crystal & space group & case & functional & calculated E$_{g}$ [eV] & observed \\
\hline
hexagonal ordered Hf$_{0.5}$Ti$_{0.5}$B$_{2}$ & P6/mmm & m/n superlattice, m = 2, n = 2 & hybrid DFT (HSE06) & 0.00 & - \\
cubic TaPtAl & F$\bar{4}$3m & - & optB88-vdW & 0.53 & - \\
cubic Li$_{3}$Tl & Fm$\bar{3}$m & at a pressure of 3 GPa & DFT (PBEsol) & 0.00 & - \\
Ge & P43212 & +2.25% shear strain between [110] and [001] & GFN1-xTB (tight binding) & 0.51 & - \\
Cd3HgTe4 & R3m & +2.25% uniaxial strain along [1-100] & evGW0@r2SCAN & 0.89 & Cd0.75Hg0.25Te (alloy, F-43m): optical gap 1.03 eV (film, electrodeposited, annealed at 300 C, optical absorption) \\
ZnGeO$_{3}$ ilmenite & - & (0001) biaxial strain, ε$_{∥}$ = +2.4%, ε$_{⊥}$ = 0 & DSH & 5.08 & - \\
orthorhombic HfTi$_{2}$N$_{2}$ & Immm & at a pressure of 2.5 GPa & hybrid DFT (HSE06) & 0.00 & - \\
rhombohedral InAl$_{4}$N$_{2}$As$_{3}$ & R3m & lattice fixed to that of InGa$_{4}$N$_{2}$As$_{3}$ & DFT-LDA & 0.00 & - \\
hexagonal MgScCu & P$\bar{6}$2m & - & DFT (r2SCAN) & 0.00 & - \\
tetragonal Cu$_{2}$InBSe$_{4}$ & I$\bar{4}$ & - & DFT (r2SCAN) & 0.96 & - \\
cubic Au$_{2}$ZnGe & Fm$\bar{3}$m & - & DFT (PBEsol) & 0.00 & - \\
RbAg2H2F & I4/mmm & on the lattice of RbK2H2F & hybrid DFT (HSE06) & 2.67 & - \\